First-principles data

Formula, Symmetry, Functional, Result, measured
Cr3Pd7, C2/m, r²SCAN, log moment slope with log volume 0.57; hydrostatic bulk modulus 162 GPa, -
SrTaO2N, Pmn21, r²SCAN, theoretical band gap 1.49 eV, "SrTaO2N (perovskite, I4/mcm): optical gap = 2.1 eV (powder, from absorption onset wavelength, diffuse reflectance)"
Sr2TeS, R-3m, r2SCAN+rVV10, field gradient Vzz (Sr) 0.33 ×10²¹ V/m²; field gradient's asymmetry (Sr) 0.00; quadrupole coupling size (Sr) 2.46 MHz; highest NQR line (Sr) 0.411 MHz; field gradient Vzz (Te) 6.14 ×10²¹ V/m²; field gradient's asymmetry (Te) 0.00, -
CoSi(BO3)2, R-3, r2SCAN+U, effective density of valence states at 300 K 1.1e+21 per cm³; distance to the next valence band of its spin 0.00 eV; distance to the valence top of the other spin 0.18 eV, -
La-Ni-Ga-Sn compound La2Ni4GaSn3, P-4m2, r²SCAN, states at the Fermi level per eV per atom of its element (Sn 5p) 0.46, -
rubidium potassium iridium hydride Rb2KIrH6, Fm-3m, r²SCAN, electron density of states mass 1.3 m_e; effective density of conduction states at 300 K 3.9e+19 per cm³; distance to the next conduction band 1.22 eV; distance to the next valence band 0.00 eV, -
CdI2-type hafnium disulfide, -, r2SCAN+rVV10, mean Bader basin volume (Hf) 12.0 Å³; mean Bader basin volume (S) 27.5 Å³, -
CoSCl, Pmmn, r2SCAN+rVV10, volume 17.6 Å³/atom, -